DFT results

| Formula | Space group | Theory | Result |
|---|---|---|---|
| VWCoIr | Pmmm | DFT-r2SCAN | mean Bader charge (V) 1.10 e; mean Bader charge (W) 0.51 e; mean Bader charge (Co) -0.24 e; mean Bader charge (Ir) -1.37 e |
| Ca2AgAu3Al4 | P-4m2 | DFT-r2SCAN | mean Bader charge (Ca) 1.43 e; mean Bader charge (Ag) -1.12 e; mean Bader charge (Au) -2.63 e; mean Bader charge (Al) 1.54 e |
| Mg4Pd4Si3 | C2/c | DFT-r2SCAN | mean Bader charge (Mg) 1.62 e; mean Bader charge (Pd) -1.51 e; mean Bader charge (Si) -0.14 e |
| Ga3Ni | Cmcm, orthorhombic | DFT-r2SCAN | mean Bader charge (Ni) -0.61 e; mean Bader charge (Ga) 0.20 e |
| Ta4GeSiC2 | P-6m2, hexagonal | DFT-r2SCAN | mean Bader charge (Ta) 1.48 e; mean Bader charge (Ge) -0.99 e; mean Bader charge (Si) -0.98 e; mean Bader charge (C) -1.99 e |
| MnAg4Y3S8 | C2/m, monoclinic | DFT-r2SCAN | mean Bader charge (Ag) 0.49 e; mean Bader charge (Y) 2.03 e; mean Bader charge (Mn) 1.33 e; mean Bader charge (S) -1.17 e |
| NaIn5Br6 | C2/m | r2SCAN+rVV10 | mean Bader charge (Na) 0.87 e; mean Bader charge (In) 0.69 e; mean Bader charge (Br) -0.72 e |
| C6H16Cl2N2Pd | Cc, monoclinic | r2SCAN+rVV10 | mean Bader charge (N) -1.01 e; mean Bader charge (H) 0.06 e; mean Bader charge (Pd) 0.67 e; mean Bader charge (C) 0.26 e; mean Bader charge (Cl) -0.60 e |